Relaxed structures from a DFT study of an O vacancy near the interface of HfO2 on GaAs(110)

They can include metastable forms and reference structures, such as a clean host or a free molecule. Learned potentials proposed many of the starting structures, and made any amorphous part.

A periodic cell (As48Ga48H4Hf39O77, charge +2), relaxed in r2SCAN:
216
Lattice="11.3358 0 0 0 12.0234 0 -0.0142 0.5917 27.5038" pbc="T T T"
Ga 8.219 2.283 0.126
As 1.237 0.126 0.305
As 6.9 4.383 0.294
Ga 2.819 2.07 0.435
As 1.29 4.058 0.418
Ga 8.677 10.398 0.484
Ga 8.492 6.191 0.625
As 7.324 8.341 0.647
Ga 2.656 10.179 0.587
As 1.294 8.098 0.717
Ga 2.61 6.034 0.809
Ga 5.827 0.201 2.197
As 9.798 2.186 2.207
Ga 11.328 0.236 2.401
As 4.274 2.128 2.416
Ga 5.637 4.178 2.417
As 4.302 10.251 2.371
Ga 11.287 4.097 2.467
As 4.299 6.21 2.506
Ga 5.68 8.243 2.5
As 9.931 6.149 2.558
As 9.937 10.26 2.553
Ga 11.228 8.21 2.693
Ga 8.483 2.157 4.313
As 1.407 0.21 4.412
As 7.05 0.171 4.358
Ga 2.888 2.158 4.442
As 1.436 4.149 4.422
As 7.051 4.147 4.422
Ga 2.842 10.24 4.386
Ga 2.823 6.182 4.484
Ga 8.444 6.152 4.497
As 1.444 8.209 4.543
As 7.075 8.19 4.497
Ga 8.462 10.219 4.5
As 9.893 2.167 6.348
Ga 5.653 0.167 6.385
Ga 11.318 0.175 6.421
Ga 5.64 4.156 6.437
Ga 11.329 4.156 6.412
As 4.226 10.197 6.406
As 4.234 2.156 6.476
As 4.236 6.167 6.484
As 9.911 6.164 6.454
Ga 5.631 8.187 6.471
Ga 11.313 8.182 6.507
As 9.908 10.188 6.481
Ga 8.475 2.164 8.36
As 1.402 4.155 8.427
As 7.055 4.157 8.436
Ga 8.468 6.159 8.429
Ga 2.791 10.188 8.394
As 7.076 12.17 8.393
Ga 2.802 2.14 8.468
Ga 2.808 6.16 8.482
As 1.4 8.163 8.494
As 7.061 8.171 8.464
Ga 8.49 10.167 8.483
As 1.365 12.179 8.451
As 9.888 2.172 10.376
Ga 5.617 4.132 10.429
Ga 11.322 4.159 10.41
As 9.868 6.14 10.435
Ga 5.62 8.178 10.443
As 4.199 10.17 10.385
Ga 5.646 12.16 10.38
As 4.215 2.129 10.477
As 4.233 6.152 10.492
Ga 11.301 8.121 10.479
As 9.911 10.138 10.508
Ga 11.285 12.184 10.465
Ga 8.45 2.196 12.343
Ga 8.346 6.161 12.345
Ga 2.692 10.165 12.309
As 7.185 12.126 12.329
As 1.45 4.129 12.407
As 6.982 4.147 12.464
Ga 2.884 6.12 12.545
As 1.411 8.089 12.483
As 6.949 8.152 12.494
Ga 8.493 10.053 12.509
As 1.374 12.197 12.47
Ga 2.889 2.12 12.557
Ga 5.554 12.159 14.044
Ga 11.193 4.265 14.199
As 9.984 2.11 14.283
As 4.032 10.177 14.265
As 9.724 6.186 14.353
Ga 11.19 8.145 14.353
Ga 5.617 4.156 14.526
Ga 5.495 8.225 14.503
Ga 11.309 12.046 14.472
As 4.198 2.091 14.632
As 9.822 10.122 14.625
As 4.077 6.159 14.741
H 9.013 2.106 15.434
H 6.387 8.487 15.776
O 7.065 4.309 15.861
O 0.724 4.57 15.905
O 6.061 11.775 15.904
O 0.708 12.238 16.161
O 0.426 7.91 16.323
Hf 4.083 11.638 16.49
Hf 8.325 5.772 16.628
Hf 1.684 6.285 16.724
O 8.658 7.977 17.142
O 9.13 3.929 17.244
Hf 10.236 9.14 17.265
O 7.501 1.264 17.41
O 6.498 6.343 17.393
Hf 11.142 3.743 17.524
O 2.58 10.585 17.533
O 3.284 1.06 17.605
Hf 7.135 3.104 17.595
Hf 7.093 11.302 17.584
O 2.918 4.855 17.658
O 3.14 7.415 17.65
O 9.038 10.82 17.712
O 5.183 3.68 17.777
O 5.146 10.501 17.847
O 1.275 2.509 18.038
Hf 4.629 5.906 18.023
Hf 1.233 12.246 17.985
O 0.332 5.59 18.15
Hf 3.349 2.928 18.41
Hf 3.611 9.246 18.58
O 8.763 6.038 18.665
O 11.323 10.568 18.747
Hf 7.317 7.561 18.871
O 10.863 1.134 18.975
O 10.649 8.065 19.028
O 5.168 7.661 19.214
O 7.257 9.473 19.229
Hf 9.488 11.859 19.522
O 7.333 11.886 19.555
O 7.284 3.324 19.654
O 10.607 3.781 19.688
Hf 10.519 6.136 19.763
O 5.016 5.192 19.928
O 2.1 9.092 19.934
O 1.98 0.771 19.988
O 4.462 2.129 20.047
O 2.309 3.718 20.042
O 4.182 10.358 20.285
Hf 0.745 2.403 20.431
Hf 0.135 9.271 20.411
Hf 6.265 10.513 20.69
O 7.263 7.034 20.829
O 9.094 1.394 20.913
Hf 8.889 3.507 20.922
Hf 5.635 3.451 20.982
O 0.707 6.419 21.075
O 10.063 10.705 21.087
O 9.381 5.443 21.235
Hf 3.498 0.617 21.266
Hf 5.25 6.752 21.282
O 3.306 7.079 21.441
Hf 2.275 5.148 21.566
O 10.057 8.112 21.646
O 5.448 12.136 21.613
Hf 3.128 9.183 21.815
O 5.321 8.821 21.874
O 0.244 1.293 22.091
O 0.91 3.712 22.11
O 7.278 4.386 22.102
O 4.195 4.358 22.2
O 1.123 8.977 22.273
O 7.515 10.797 22.326
O 2.953 1.935 22.586
Hf 8.161 6.35 22.638
O 3.073 11.099 22.608
O 5.979 2.344 22.709
Hf 9.73 0.945 22.846
O 9.38 3.055 22.842
Hf 9.234 9.624 22.793
Hf 0.243 7.276 23.097
O 5.933 6.529 23.184
O 1.816 5.907 23.383
O 7.781 8.314 23.4
Hf 6.276 12.302 23.421
O 10 6.106 23.619
Hf 0.981 2.459 23.771
O 10.046 11.193 23.803
Hf 5.814 8.677 23.923
O 3.549 8.81 23.941
O 7.956 1.159 23.992
Hf 4.268 3.096 23.955
Hf 7.655 3.216 24.018
O 10.299 8.631 24.19
O 5.54 10.633 24.302
O 4.63 1.006 24.493
O 7.839 5.364 24.503
O 10.735 1.486 24.599
Hf 3.431 11.447 24.598
O 1.743 12.508 24.684
O 2.47 3.258 24.835
O 4.049 5.081 24.779
O 0.214 4.256 24.873
O 5.966 3.556 25.005
Hf 5.855 5.702 25.25
O 0.912 7.304 25.166
Hf 2.07 5.287 25.305
O 0.984 9.921 25.337
Hf 9.853 5.121 25.393
Hf -0.009 11.709 25.425
O 5.688 7.645 25.564
Hf 2.573 8.569 25.695
O 8.847 3.4 25.777
Hf 10.748 8.612 26.115
O 3.443 10.346 26.319
O 3.132 6.791 26.433
O 9.752 6.824 26.566
O 10.018 10.461 26.596
H 3.868 2.638 26.79
H 6.402 8.915 26.962
As 7.026 0.728 27.487

A periodic cell (As48Ga48H4Hf39O77), relaxed in r2SCAN:
216
Lattice="11.3358 0 0 0 12.0234 0 -0.0142 0.5917 27.5038" pbc="T T T"
Ga 8.235 2.309 0.082
As 1.242 0.148 0.294
As 6.916 4.401 0.291
Ga 2.825 2.087 0.44
As 1.313 4.081 0.446
Ga 8.696 10.414 0.465
Ga 8.511 6.202 0.626
Ga 2.645 10.191 0.571
As 1.266 8.128 0.71
As 7.339 8.354 0.657
Ga 2.608 6.082 0.798
Ga 5.843 0.218 2.192
As 9.816 2.205 2.2
Ga 0.016 0.257 2.398
As 4.292 2.148 2.422
Ga 5.656 4.201 2.409
As 4.307 10.269 2.366
Ga 11.309 4.113 2.48
As 4.311 6.234 2.499
Ga 5.697 8.266 2.507
As 9.95 6.167 2.57
As 9.953 10.28 2.552
Ga 11.249 8.23 2.698
Ga 8.51 2.178 4.303
As 1.43 0.228 4.426
As 7.071 0.191 4.352
As 1.459 4.171 4.443
As 7.07 4.167 4.426
Ga 2.868 10.257 4.4
Ga 2.914 2.179 4.452
Ga 2.853 6.204 4.489
Ga 8.468 6.171 4.509
As 7.097 8.213 4.509
Ga 8.489 10.242 4.502
As 1.464 8.227 4.555
As 9.924 2.19 6.343
Ga 0.015 0.196 6.448
Ga 5.682 0.185 6.376
Ga 0.024 4.183 6.442
As 4.249 10.217 6.433
As 4.263 2.178 6.488
Ga 5.675 4.178 6.451
As 4.269 6.19 6.494
As 9.93 6.187 6.476
Ga 0.007 8.202 6.526
Ga 5.666 8.211 6.493
As 9.935 10.209 6.491
Ga 8.51 2.186 8.352
Ga 2.824 10.205 8.443
As 7.106 12.188 8.373
Ga 2.834 2.167 8.487
As 1.436 4.185 8.461
As 7.085 4.18 8.458
Ga 2.851 6.188 8.501
Ga 8.506 6.183 8.471
As 1.431 8.181 8.512
As 7.088 8.198 8.498
Ga 8.532 10.188 8.506
As 1.4 12.202 8.49
As 9.951 2.197 10.348
Ga 5.653 12.168 10.34
As 4.237 2.153 10.493
Ga 0.045 4.189 10.474
Ga 5.627 4.172 10.451
As 4.253 6.191 10.521
As 9.917 6.165 10.477
Ga 0.039 8.134 10.53
Ga 5.657 8.218 10.497
As 9.98 10.149 10.522
As 4.194 10.193 10.462
Ga 0.002 12.202 10.531
Ga 8.401 2.242 12.209
As 7.235 12.135 12.212
Ga 8.391 6.184 12.393
As 1.483 4.149 12.503
As 6.993 4.189 12.472
As 7.017 8.198 12.528
Ga 8.573 10.1 12.528
Ga 2.735 10.193 12.478
Ga 2.927 2.13 12.599
Ga 2.961 6.127 12.632
As 1.462 8.094 12.551
As 1.389 12.233 12.591
Ga 5.641 12.068 13.947
As 9.871 2.2 14.168
Ga 11.199 4.303 14.309
As 9.705 6.196 14.436
Ga 11.233 8.14 14.429
As 4.099 10.213 14.422
As 4.33 2.035 14.588
Ga 5.691 4.116 14.598
Ga 5.564 8.232 14.552
Ga 11.225 12.235 14.584
As 9.897 10.18 14.672
As 4.212 6.136 14.762
H 8.868 2.185 15.298
O 6.447 11.648 15.598
H 6.486 8.429 15.796
O 7.079 4.064 15.978
O 0.541 4.307 16.096
O 0.411 7.866 16.316
O 0.328 0.933 16.367
Hf 4.362 11.92 16.642
Hf 8.359 5.571 16.767
Hf 1.557 6.122 16.911
Hf 10.931 2.778 17.196
O 8.669 7.881 17.164
O 9.164 3.801 17.346
Hf 10.204 9.059 17.275
O 6.55 6.267 17.424
Hf 7.215 11.58 17.387
O 3.135 1.221 17.514
O 5.816 1.175 17.494
O 2.709 10.772 17.49
Hf 7.03 2.776 17.648
O 2.969 4.838 17.597
O 8.435 1.208 17.655
O 3.131 7.408 17.683
O 5.336 10.484 17.783
O 8.971 10.609 17.781
O 5.19 3.798 17.884
Hf 4.667 5.919 18.029
Hf 1.323 12.291 18.07
O 1.279 2.682 18.245
O 0.467 5.704 18.385
Hf 3.374 3.01 18.457
Hf 3.67 9.288 18.478
O 8.802 6 18.739
O 0.037 10.675 18.673
O 10.876 1.263 18.901
Hf 7.407 7.562 18.912
O 10.673 8.131 19.044
O 5.259 7.737 19.188
Hf 9.451 11.949 19.362
O 7.32 11.794 19.496
O 7.234 3.258 19.658
Hf 10.56 6.188 19.82
O 2.118 9.173 19.853
O 7.625 9.239 19.865
O 1.958 0.742 19.972
O 4.92 5.248 19.997
O 4.438 2.166 20.108
O 2.365 3.83 20.098
O 4.228 10.342 20.202
Hf 0.739 2.58 20.418
Hf 0.148 9.384 20.373
Hf 6.311 10.529 20.629
O 7.25 6.809 20.807
O 9.049 1.367 20.853
Hf 8.908 3.456 20.864
Hf 5.631 3.505 21.009
O 10.075 10.795 21.024
O 0.716 6.44 21.179
Hf 3.488 0.661 21.27
O 9.427 5.374 21.254
Hf 5.271 6.837 21.269
O 3.299 7.133 21.423
Hf 2.334 5.215 21.599
O 10.093 8.131 21.596
O 5.409 12.118 21.636
Hf 3.135 9.22 21.731
O 5.303 8.85 21.883
O 0.248 1.354 22.034
O 0.953 3.776 22.144
O 7.27 4.376 22.134
O 1.131 9.034 22.224
O 4.187 4.336 22.289
O 7.53 10.877 22.343
O 2.944 1.928 22.636
Hf 8.176 6.299 22.602
O 3.068 11.11 22.572
Hf 9.74 0.92 22.747
O 5.976 2.338 22.723
Hf 9.204 9.643 22.68
O 9.377 3.021 22.791
Hf 0.25 7.325 23.073
O 5.899 6.534 23.184
O 7.765 8.309 23.299
O 1.87 5.989 23.434
Hf 6.292 12.299 23.404
O 10.022 6.133 23.611
Hf 0.99 2.464 23.736
O 10.074 11.184 23.737
Hf 5.827 8.688 23.908
O 3.542 8.866 23.939
O 7.983 1.156 23.972
Hf 4.273 3.078 23.998
Hf 7.664 3.196 23.973
O 10.245 8.665 24.148
O 5.56 10.633 24.32
O 4.632 0.991 24.517
O 10.737 1.485 24.544
O 7.86 5.361 24.488
Hf 3.442 11.428 24.563
O 1.744 12.484 24.677
O 2.457 3.259 24.855
O 0.218 4.277 24.881
O 4.057 5.061 24.859
O 5.997 3.56 25.009
Hf 5.872 5.709 25.21
O 0.867 7.336 25.183
Hf 2.067 5.287 25.305
O 0.956 9.923 25.319
Hf 9.854 5.145 25.369
Hf 11.305 11.722 25.361
O 5.729 7.652 25.559
Hf 2.548 8.587 25.656
O 8.868 3.411 25.774
Hf 10.715 8.633 26.055
O 3.415 10.355 26.316
O 3.111 6.83 26.431
O 9.736 6.838 26.564
O 9.997 10.497 26.571
H 3.889 2.66 26.809
H 6.415 8.898 26.973
As 7.042 0.748 27.491

A periodic cell (As48Ga48H4Hf39O77), relaxed in r2SCAN:
216
Lattice="11.3358 0 0 0 12.0234 0 -0.0142 0.5917 27.5038" pbc="T T T"
Ga 8.242 2.302 0.1
As 1.232 0.135 0.292
As 6.921 4.393 0.3
Ga 2.815 2.074 0.435
As 1.298 4.069 0.433
Ga 8.693 10.403 0.459
Ga 8.51 6.202 0.622
Ga 2.633 10.178 0.578
As 1.251 8.112 0.699
As 7.333 8.35 0.656
Ga 2.595 6.067 0.796
Ga 5.836 0.207 2.183
As 9.81 2.194 2.208
Ga 0.008 0.246 2.394
As 4.285 2.138 2.414
Ga 5.649 4.191 2.41
As 4.299 10.258 2.363
Ga 11.3 4.104 2.474
As 4.301 6.222 2.493
Ga 5.685 8.254 2.5
As 9.947 10.269 2.543
As 9.943 6.157 2.566
Ga 11.24 8.219 2.693
As 7.06 0.178 4.345
Ga 8.497 2.165 4.309
As 1.423 0.217 4.413
Ga 2.906 2.166 4.443
As 1.451 4.157 4.43
As 7.059 4.155 4.426
Ga 2.86 10.246 4.395
Ga 2.843 6.19 4.482
Ga 8.457 6.158 4.504
As 1.457 8.215 4.545
As 7.086 8.199 4.498
Ga 8.478 10.227 4.49
As 9.909 2.175 6.348
Ga 0.003 0.182 6.427
Ga 5.671 0.172 6.371
Ga 0.011 4.165 6.424
As 4.239 10.203 6.424
As 4.252 2.164 6.478
Ga 5.663 4.163 6.453
As 4.256 6.174 6.484
As 9.923 6.172 6.466
Ga -0.002 8.188 6.514
Ga 5.652 8.195 6.478
As 9.925 10.194 6.474
Ga 8.499 2.17 8.369
As 1.419 4.165 8.438
Ga 2.812 10.193 8.433
As 7.097 12.173 8.364
Ga 2.821 2.15 8.475
As 7.075 4.163 8.458
Ga 2.835 6.165 8.489
Ga 8.496 6.165 8.461
As 1.422 8.165 8.5
As 7.081 8.177 8.47
Ga 8.517 10.171 8.485
As 1.384 12.187 8.458
Ga 5.66 12.163 10.342
As 9.92 2.181 10.377
Ga 0.018 4.166 10.44
As 4.205 10.177 10.436
As 4.229 2.135 10.478
Ga 5.633 4.142 10.462
As 9.895 6.149 10.471
As 4.249 6.162 10.498
Ga 0.012 8.124 10.506
Ga 5.639 8.191 10.454
As 9.946 10.132 10.5
Ga 11.313 12.183 10.485
As 7.238 12.138 12.221
Ga 8.466 2.225 12.338
As 1.475 4.135 12.44
Ga 8.358 6.175 12.388
Ga 2.748 10.172 12.439
As 6.989 4.163 12.501
As 1.442 8.09 12.517
As 6.96 8.169 12.494
Ga 8.517 10.061 12.498
As 1.39 12.19 12.495
Ga 2.904 2.105 12.572
Ga 2.922 6.118 12.577
Ga 5.639 12.063 13.948
Ga 11.219 4.312 14.248
As 9.992 2.156 14.264
As 9.689 6.183 14.421
Ga 11.19 8.136 14.378
As 4.073 10.223 14.419
Ga 5.516 8.236 14.529
Ga 11.283 12.081 14.482
As 4.303 2.027 14.57
Ga 5.645 4.122 14.612
As 9.83 10.132 14.603
As 4.114 6.153 14.746
H 9.046 2.164 15.434
O 6.43 11.679 15.616
H 6.485 8.37 15.743
O 0.758 4.659 15.933
O 7.047 4.135 15.995
O 0.621 12.32 16.173
O 0.463 7.949 16.283
Hf 4.349 11.95 16.633
Hf 8.286 5.69 16.744
Hf 1.724 6.35 16.78
O 8.667 7.958 17.191
O 9.174 3.946 17.321
Hf 10.225 9.147 17.262
Hf 7.197 11.648 17.415
O 5.801 1.246 17.482
O 3.158 1.262 17.503
O 6.511 6.359 17.456
Hf 11.149 3.844 17.585
O 2.776 10.816 17.551
Hf 7.034 2.82 17.657
O 2.918 4.945 17.719
O 3.217 7.513 17.659
O 8.39 1.265 17.763
O 5.373 10.52 17.8
O 8.955 10.664 17.759
O 5.169 3.864 17.89
Hf 1.276 12.352 17.956
O 1.264 2.626 18.13
Hf 4.667 5.952 18.116
O 0.34 5.695 18.193
Hf 3.393 3.016 18.455
Hf 3.731 9.38 18.519
O 0.016 10.641 18.648
O 8.787 6.07 18.741
Hf 7.422 7.625 18.96
O 10.749 8.125 18.992
O 10.971 1.185 19.076
O 5.278 7.775 19.269
Hf 9.468 11.971 19.357
O 7.304 11.786 19.528
O 7.23 3.31 19.67
Hf 10.551 6.225 19.828
O 2.156 9.204 19.877
O 2.061 0.798 19.98
O 7.706 9.245 19.997
O 4.486 2.171 20.108
O 2.349 3.754 20.087
O 4.897 5.254 20.053
Hf 0.173 9.396 20.336
O 4.262 10.406 20.257
Hf 0.797 2.421 20.439
Hf 6.351 10.547 20.697
O 7.252 6.791 20.825
O 9.051 1.397 20.864
Hf 8.892 3.48 20.877
Hf 5.632 3.503 21.047
O 10.089 10.788 21.02
O 0.759 6.391 21.116
O 9.444 5.382 21.248
Hf 3.55 0.638 21.281
Hf 5.274 6.856 21.304
O 3.3 7.121 21.461
O 10.121 8.084 21.546
Hf 2.342 5.156 21.594
O 5.468 12.128 21.704
Hf 3.14 9.218 21.758
O 5.309 8.858 21.922
O 0.251 1.295 22.079
O 0.953 3.722 22.137
O 7.308 4.36 22.137
O 1.137 9.012 22.22
O 4.182 4.306 22.314
O 7.58 10.907 22.402
O 2.964 1.903 22.643
Hf 8.183 6.305 22.618
Hf 9.229 9.63 22.646
O 3.083 11.102 22.599
Hf 9.725 0.904 22.76
O 5.997 2.342 22.759
O 9.393 3.021 22.797
Hf 0.27 7.298 23.042
O 5.921 6.52 23.205
O 7.777 8.309 23.293
O 1.859 5.941 23.413
Hf 6.315 12.3 23.479
O 10.035 6.118 23.604
O 10.084 11.164 23.734
Hf 0.989 2.446 23.756
Hf 5.84 8.685 23.939
O 8.006 1.166 24.021
Hf 4.28 3.059 24.027
Hf 7.687 3.199 23.999
O 3.557 8.852 23.959
O 10.27 8.643 24.106
O 5.576 10.623 24.36
O 7.872 5.359 24.5
O 4.638 0.986 24.557
O 10.729 1.472 24.56
Hf 3.441 11.428 24.584
O 1.744 12.481 24.692
O 2.459 3.248 24.864
O 0.223 4.259 24.878
O 4.064 5.05 24.87
O 6.011 3.556 25.028
Hf 5.879 5.694 25.231
O 0.88 7.319 25.157
Hf 2.07 5.278 25.302
O 0.961 9.912 25.311
Hf 9.871 5.141 25.375
Hf 11.301 11.71 25.362
O 5.737 7.638 25.58
Hf 2.548 8.577 25.665
O 8.883 3.415 25.791
Hf 10.719 8.623 26.024
O 3.414 10.345 26.327
O 3.109 6.817 26.432
O 9.739 6.843 26.555
O 9.99 10.474 26.555
H 3.883 2.647 26.805
H 6.409 8.899 26.972
As 7.045 0.743 27.484

A periodic cell (As48Ga48H4Hf39O77, charge -2), relaxed in r2SCAN:
216
Lattice="11.3358 0 0 0 12.0234 0 -0.0142 0.5917 27.5038" pbc="T T T"
Ga 8.232 2.303 0.045
As 1.247 0.132 0.305
As 6.915 4.388 0.297
Ga 2.829 2.069 0.448
As 1.331 4.065 0.455
Ga 8.702 10.394 0.456
Ga 8.52 6.181 0.622
Ga 2.643 10.172 0.566
As 1.267 8.109 0.717
As 7.347 8.335 0.659
Ga 2.614 6.07 0.794
Ga 5.852 0.204 2.189
As 9.813 2.191 2.193
Ga 0.017 0.248 2.395
As 4.301 2.132 2.429
Ga 5.666 4.186 2.407
As 4.312 10.255 2.358
Ga 11.315 4.092 2.47
As 4.318 6.22 2.495
Ga 5.701 8.251 2.497
As 9.956 10.266 2.546
As 9.957 6.149 2.567
Ga 11.252 8.216 2.693
Ga 8.517 2.164 4.3
As 1.433 0.215 4.416
As 7.075 0.177 4.35
Ga 2.919 2.165 4.449
As 1.461 4.155 4.434
As 7.073 4.152 4.426
Ga 2.873 10.244 4.388
Ga 2.855 6.189 4.476
Ga 8.473 6.155 4.501
As 1.467 8.214 4.548
As 7.101 8.198 4.496
Ga 8.492 10.227 4.491
As 9.92 2.175 6.346
Ga 0.017 0.183 6.429
Ga 5.685 0.173 6.373
Ga 0.025 4.165 6.428
As 4.25 10.203 6.42
As 4.263 2.165 6.483
Ga 5.677 4.164 6.451
As 4.266 6.174 6.479
As 9.934 6.173 6.465
Ga 0.012 8.189 6.518
Ga 5.665 8.195 6.472
As 9.938 10.195 6.473
Ga 8.512 2.174 8.371
As 1.426 4.168 8.442
Ga 2.823 10.197 8.431
As 7.106 12.177 8.364
Ga 2.83 2.155 8.479
As 7.084 4.165 8.454
Ga 2.845 6.167 8.485
Ga 8.507 6.167 8.461
As 1.432 8.168 8.501
As 7.091 8.181 8.461
Ga 8.529 10.175 8.483
As 1.394 12.19 8.459
Ga 5.664 12.169 10.346
As 9.931 2.185 10.374
Ga 5.64 8.197 10.441
As 4.206 10.184 10.434
As 4.23 2.139 10.479
Ga 5.639 4.145 10.462
Ga 0.03 4.173 10.454
As 4.253 6.167 10.487
As 9.903 6.154 10.466
Ga 0.02 8.13 10.511
As 9.955 10.14 10.491
Ga 11.325 12.189 10.492
As 7.234 12.147 12.218
Ga 8.479 2.225 12.343
Ga 8.358 6.182 12.383
Ga 2.745 10.178 12.449
As 1.471 4.149 12.454
As 6.999 4.161 12.485
As 1.439 8.096 12.519
As 6.967 8.182 12.464
Ga 8.52 10.075 12.49
As 1.386 12.198 12.506
Ga 2.897 2.12 12.578
Ga 2.93 6.126 12.577
Ga 5.625 12.077 13.949
As 9.991 2.165 14.268
Ga 11.208 4.323 14.282
As 9.673 6.194 14.408
Ga 11.171 8.146 14.382
As 4.076 10.23 14.416
Ga 5.525 8.244 14.501
Ga 11.265 12.084 14.503
As 4.302 2.046 14.559
Ga 5.647 4.145 14.599
As 9.807 10.142 14.583
As 4.142 6.167 14.712
H 9.037 2.163 15.43
O 6.416 11.704 15.6
H 6.521 8.389 15.688
O 0.71 4.722 15.933
O 7.019 4.16 15.975
O 0.597 12.277 16.187
O 0.445 7.993 16.262
Hf 8.257 5.723 16.739
Hf 4.32 11.981 16.664
Hf 1.707 6.365 16.758
O 8.637 7.981 17.167
O 9.138 3.969 17.305
Hf 10.228 9.15 17.283
O 6.475 6.398 17.418
Hf 7.194 11.67 17.4
O 5.762 1.248 17.488
O 3.096 1.3 17.494
Hf 7.027 2.832 17.645
O 2.936 4.938 17.648
O 3.247 7.522 17.622
O 2.765 10.832 17.564
O 8.355 1.282 17.717
Hf 11.099 3.943 17.699
O 5.351 10.514 17.766
O 8.943 10.672 17.75
O 5.158 3.857 17.912
Hf 1.228 12.344 17.998
Hf 4.663 5.953 18.111
O 1.165 2.622 18.215
O 0.461 5.812 18.222
Hf 3.342 3.043 18.468
Hf 3.723 9.375 18.501
O 0.016 10.541 18.634
O 8.733 6.102 18.723
Hf 7.407 7.657 18.947
O 10.674 8.096 18.993
O 10.934 1.043 19.137
O 5.272 7.786 19.28
Hf 9.429 11.882 19.435
O 7.24 11.778 19.492
O 7.3 3.289 19.636
Hf 10.531 6.151 19.79
O 2.155 9.153 19.871
O 2.037 0.688 19.985
O 4.957 5.261 20.038
O 7.723 9.278 19.978
O 4.449 2.203 20.118
O 2.31 3.838 20.064
O 4.252 10.388 20.245
Hf 0.166 9.32 20.33
Hf 0.75 2.43 20.493
Hf 9.133 3.372 20.736
Hf 6.325 10.534 20.69
O 7.258 6.843 20.834
O 8.928 1.242 20.941
Hf 5.716 3.515 20.997
O 10.109 10.714 21.035
O 0.719 6.391 21.147
O 9.414 5.306 21.225
Hf 3.529 0.661 21.261
Hf 5.278 6.84 21.314
O 3.304 7.114 21.453
Hf 2.33 5.161 21.592
O 10.093 8.072 21.604
Hf 3.139 9.214 21.742
O 5.454 12.124 21.681
O 5.305 8.858 21.924
O 0.268 1.262 22.145
O 0.987 3.716 22.192
O 7.197 4.44 22.203
O 1.143 8.999 22.23
O 4.19 4.309 22.277
O 7.554 10.875 22.403
Hf 8.201 6.273 22.58
O 3.097 11.099 22.597
O 2.967 1.894 22.67
O 6.01 2.336 22.73
Hf 9.22 9.621 22.669
Hf 9.72 0.928 22.786
O 9.382 3.021 22.764
Hf 0.261 7.293 23.04
O 5.886 6.562 23.231
O 7.78 8.298 23.319
O 1.863 5.965 23.431
Hf 6.322 12.307 23.447
O 10.047 6.087 23.594
Hf 1.011 2.423 23.785
O 10.072 11.168 23.76
Hf 7.66 3.23 23.919
Hf 5.859 8.69 23.935
O 7.992 1.184 24.033
Hf 4.287 3.079 23.977
O 3.555 8.855 23.96
O 10.259 8.635 24.14
O 5.576 10.636 24.36
O 4.656 0.996 24.545
O 7.876 5.378 24.506
O 10.74 1.482 24.62
Hf 3.47 11.432 24.566
O 1.753 12.459 24.716
O 4.062 5.068 24.844
O 2.487 3.244 24.887
O 0.238 4.256 24.915
O 6.006 3.57 25.009
Hf 5.879 5.713 25.196
O 0.875 7.312 25.188
Hf 2.076 5.276 25.294
O 0.955 9.896 25.335
Hf 9.868 5.134 25.362
Hf 11.298 11.707 25.363
O 5.746 7.656 25.594
Hf 2.552 8.577 25.648
O 8.878 3.42 25.786
Hf 10.726 8.61 26.036
O 3.414 10.343 26.326
O 3.117 6.821 26.441
O 9.744 6.819 26.573
O 9.995 10.47 26.58
H 3.907 2.633 26.838
H 6.426 8.86 26.971
As 7.048 0.732 27.492
